Calculated properties

r²SCAN run on CaMnPdAs2 (space group I-4m2) finished: average imaginary part of the interband relative permittivity (800–2500 nm) = 20
r²SCAN run on Al5IrPtSr (space group Imm2, No. 44) finished: interband contribution to ε_2 at 0.5 eV = 49, interband contribution to ε_2 at 0.75 eV = 36, interband contribution to ε_2 at 1 eV = 31, interband contribution to ε_2 at 1.25 eV = 32, interband contribution to ε_2 at 1.5 eV = 25, interband contribution to ε_2 at 2 eV = 12
r2SCAN+rVV10 shifted to the HSE06 gap run on C13H10Cl2N2PtS (space group P-1, No. 2) finished: refractive index at 589 nm in a direction 23° from the a axis = 1.72, RI at 589 nm (vibration direction 27° from b) = 2.33, RI at 589 nm (42° from the c axis) = 3.00
r2SCAN+rVV10 run on Ag2Br6Re (space group R-3, No. 148) finished: max. atomic-sphere spin moment m_s = 1.93 μ_B